First-principles data

Calculations on the AlP(001)/VGe₂ interface with r2SCAN with HSE06 band edges (remark: this method failed its lab check) yield an electron barrier height of 0.75 eV and a hole barrier height of 1.51 eV.

Calculations on PtSe₂(0001) (P-3m1) on top of AgCu₂PS₄(010) (Pmn2₁) with r2SCAN+rVV10 with HSE06 band edges (remark: this method failed a lab check: a barrier's change between two metals on one substrate) yield an electron barrier height of 1.71 eV and a hole barrier height of 0.79 eV.

With r2SCAN+rVV10 with HSE06 band edges, we obtain for P6/mmm TaB2(0001) on P-4m2 Ga2AsP(100) [zincblende (110)] (remark: this method failed a lab check: a barrier's change between two metals on one substrate) an electron barrier height of 0.78 eV and a hole barrier height of 0.98 eV.

With r2SCAN+rVV10 with HSE06 band edges, we obtain for P4/mmm MnIr(112) on P-4m2 HgCdTe2(112) [zincblende (110)] (remark: this method failed a lab check: a barrier's change between two metals on one substrate) an electron barrier height of -0.41 eV and a hole barrier height of 0.84 eV.

With r2SCAN+rVV10 with HSE06 band edges, we obtain for NiAs(10-10) (P6₃/mmc) on top of AgAlS₂(101) (I-42d) (remark: this method failed a lab check: a barrier's change between two metals on one substrate) an electron barrier height of 1.80 eV and a hole barrier height of 1.39 eV.

Calculations on MoP(10-10) (P-6m2) on top of ZnF₂(110) (P4₂/mnm) with r2SCAN+rVV10 with HSE06 band edges (remark: this method failed a lab check: a barrier's change between two metals on one substrate) yield an electron barrier height of 1.44 eV and a hole barrier height of 4.72 eV.

With r2SCAN+rVV10 with HSE06 band edges, we obtain for Pm-3m TiIr3(100) on Pnma CuSbS2(001) (remark: this method failed a lab check: a barrier's change between two metals on one substrate) an electron barrier height of 0.48 eV and a hole barrier height of 1.16 eV.

With r2SCAN with HSE06 band edges, we obtain for the 4H-SiC(000-1)/Gd₃Si₅ interface (remark: this method failed its lab check; 4f levels left out) an electron barrier height of 2.32 eV and a hole barrier height of 0.82 eV.

Calculations on CoPt(001) (P4/mmm) on top of NaRhO₂(10-14) (R-3m) with r2SCAN+rVV10 with HSE06 band edges (remark: this method failed a lab check: a barrier's change between two metals on one substrate) yield an electron barrier height of 2.00 eV and a hole barrier height of 1.25 eV.

In the lab, Hf on SiC (6H) shows a Schottky barrier for electrons of 0.97 eV (n-type, I-V). Calculations on the 3C-SiC(110)/Hf interface with r2SCAN with HSE06 band edges (remark: this method failed its lab check) yield an electron barrier height of 0.33 eV and a hole barrier height of 1.89 eV.

With r2SCAN with hybrid band edges, we obtain for the amorphous Sn₀.₇La₀.₃O₁.₈₅–InAs interface (remark: a learned potential made the glass; this method failed its lab check) a conduction-edge offset (barrier for electrons) of 0.763 eV and a valence-edge offset (barrier for holes) of 2.848 eV.

Calculations on Ir(111) deposited on LaAlO₃(10−14) with r2SCAN+rVV10 with HSE06 band edges yield an electron barrier height of 2.10 eV.

Calculations on Nb(110) (Im-3m) on top of Ta₃N₅(001) (Cmcm) with r2SCAN+rVV10 with HSE06 band edges (remark: this method failed a lab check: a barrier's change between two metals on one substrate) yield an electron barrier height of 0.02 eV and a hole barrier height of 2.22 eV.

Experimentally, Pb on Ge has a Schottky barrier for electrons of 0.38 eV (300 K, n-type). Calculations on the Ge(110)/Pb interface with r2SCAN with HSE06 band edges yield an electron barrier height of 0.69 eV and a hole barrier height of -0.04 eV.

Calculations on P42/mnm IrO2(100) on C2221 Y3TaO7(100) with r2SCAN+rVV10 with HSE06 band edges (remark: this method failed a lab check: a barrier's change between two metals on one substrate) yield an electron barrier height of 2.98 eV and a hole barrier height of 2.08 eV.

Calculations on the amorphous In₀.₆Hf₀.₄O₁.₇–GaN interface with r2SCAN with hybrid band edges (remark: a learned potential made the glass; this method failed a lab check: barrier for electrons) yield a conduction-edge offset (barrier for electrons) of -0.497 eV.

With r2SCAN with hybrid band edges, we obtain for the amorphous Hf₀.₈B₀.₂O₁.₁₆N₀.₅–GaN interface (remark: a learned potential made the glass; this method failed a lab check: barrier for electrons) a conduction-edge offset (barrier for electrons) of 1.324 eV.

Calculations on Bi(0001) (R-3m) on top of HfSe₂(0001) (P-3m1) with r2SCAN+rVV10 with HSE06 band edges (remark: this method failed a lab check: a barrier's change between two metals on one substrate) yield an electron barrier height of 0.20 eV and a hole barrier height of 0.79 eV.

With r2SCAN+rVV10 with HSE06 band edges, we obtain for P-6m2 WN(0001) on Pbam Ca2SnO4(010) (remark: this method failed a lab check: a barrier's change between two metals on one substrate) an electron barrier height of 0.85 eV and a hole barrier height of 3.62 eV.

With r2SCAN with HSE06 band edges, we obtain for the GaAs(100)/Ca₂In interface (remark: this method failed its lab check) an electron barrier height of 0.06 eV and a hole barrier height of 1.17 eV.

With r2SCAN+rVV10 with HSE06 band edges, we obtain for YCu₅(10-10) (P6/mmm) on top of LaCuOSe(101) (P4/nmm) (remark: this method failed a lab check: a barrier's change between two metals on one substrate) an electron barrier height of 0.95 eV and a hole barrier height of 1.67 eV.

With r2SCAN+rVV10 with HSE06 band edges, we obtain for Rh(001) deposited on Pb-terminated PbTiO₃(100) an electron barrier height of 1.45 eV.

With r2SCAN with HSE06 band edges, we obtain for the InP(100)/V₂H interface (remark: this method failed its lab check) an electron barrier height of 0.52 eV and a hole barrier height of 0.82 eV.

Calculations on the H-terminated diamond(111)/Rh₂Sn interface with r2SCAN with HSE06 band edges (remark: this method failed its lab check) yield an electron barrier height of 4.81 eV and a hole barrier height of 0.48 eV.